Calculated properties

Within rev-vdW-DF2, the reaction CH2C(O)O* + O* → CHC(O)O* + OH* on Ir(100) is found to have a d(C–H) at the transition state for the bond being cleaved of 1.51 Å, a H–O distance in the transition state, forming bond of 1.17 Å, an imaginary frequency of the transition state (magnitude, rigid slab) of 1296 1/cm, a net adsorbate charge at the transition state from Bader analysis of -1.38 e and a ZPE correction to the forward barrier of -0.16 eV.

the reaction CH3CH(CH3)OH* → CH3C(CH3)OH* + H* on Rh(111) precovered with 1.3 hfac per nm² (1.57 nm² cell, hfac: hexafluoroacetylacetonate) was studied in rev-vdW-DF2, where its d(C–H) at the transition state for the bond being cleaved equals 1.72 Å, its imaginary frequency of the transition state (magnitude, rigid slab) equals 820 1/cm, its net adsorbate charge at the transition state from Bader analysis equals 0.20 e and its ZPE correction to the forward barrier equals -0.20 eV.